Calculated properties

## bare TiN(100), H2O adsorbed on a full inhibitor layer of ethanol (bound by EtOH → C2H5O* + ½ H2; 6.7 per nm²), 1.78 nm² cell
r2SCAN+rVV10 results
remark: the reference surface relaxed to a lower form
shortest distance from the molecule's O to the surface's Ti: 2.13 Å
shortest distance from the molecule's H to the surface's O: 1.66 Å
elongation of the molecule's most stretched O-H bond on adsorption: 5 %
net Bader charge of the adsorbed molecule: 0.00 e

## bare C54-phase TiSi₂(001), MoO2Cl2 adsorbed on a full inhibitor layer of 3-hexyne (bound by hexyne → C6H9* + H*; 2.6 per nm²), in-plane cell area 1.57 nm²
r2SCAN+rVV10 results
remark: the slab has a lower form
shortest distance from the molecule's O to the surface's Ti: 1.92 Å
shortest distance from the molecule's Mo to the surface's Si: 2.40 Å
height of the precursor's Mo above the undisturbed layer's top heavy atom: -1.5 Å
net Bader charge of the adsorbed molecule: -2.12 e

## non-crystalline TiO₂ with 4.1 surface OH groups per square nanometer, bis(acetylacetonato)dioxomolybdenum adsorbed, in-plane cell area 1.46 nm²
r2SCAN+rVV10 results
remark: a lower, reacted state exists; one patch of a glass that a learned potential made
shortest distance from the molecule's O to the surface's Ti: 2.19 Å
shortest distance from the molecule's O to the surface's H: 1.89 Å
net Bader charge of the adsorbed molecule: 0.07 e